Calculated properties

[DFT (r2SCAN)] SrCuH3 in Cmc21: electron density of states mass = 0.76 m_e, effective density of conduction states at 300 K = 1.7e+19 per cm³, distance to the next conduction band = 0.84 eV, hole mass = 0.55 m_e, hole density of states mass = 0.54 m_e, effective density of valence states at 300 K = 9.9e+18 per cm³
[r2SCAN+rVV10] La3AgSiTe7 in P63: electron density of states mass = 0.95 m_e, effective density of conduction states at 300 K = 2.3e+19 per cm³, distance to the next conduction band = 0.30 eV, hole mass = 1.0 m_e, hole density of states mass = 1.7 m_e, effective density of valence states at 300 K = 5.7e+19 per cm³
[r2SCAN+rVV10] C10H11BrN3O3Re in P-1: electron density of states mass = 5.6 m_e, effective density of conduction states at 300 K = 3.3e+20 per cm³, distance to the next conduction band = 0.04 eV, hole mass = 15 m_e, hole density of states mass = 8.9 m_e, effective density of valence states at 300 K = 6.7e+20 per cm³
[r2SCAN+rVV10] BaCaAsI in R3m: electron density of states mass = 1.1 m_e, effective density of conduction states at 300 K = 3e+19 per cm³, distance to the next conduction band = 1.77 eV, hole mass = 3.0 m_e, hole density of states mass = 4.6 m_e, effective density of valence states at 300 K = 2.5e+20 per cm³